methylated a-SiO$_{2}$ representing SiOCH, with surface densities of 2.8 nm⁻² for Si-CH$_{3}$ and 1.4 nm⁻² for OH, H2 adsorbed on a full inhibitor layer of hexamethyldisilazane (bound by SiMe3(NHSiMe3) + H* → SiC3H9* + SiC3H11N; 0.7 per nm²), A = 1.45 nm² per cell by ωB97M-V//r2SCAN+rVV10 (remark: r2SCAN+rVV10 missed its lab check on layers' densities and losses; one patch of a glass that a learned potential made; the slab may have a lower form) -> ΔE$_{ads}$ for the molecularly adsorbed state (negative = stable) -0.09 eV